formula, symmetry, system, theory, mean atomic volume [Å³/atom]
Cu2PtAg, P2/m, superlattice period 1 + 1, DFT-PBEsol, 13.8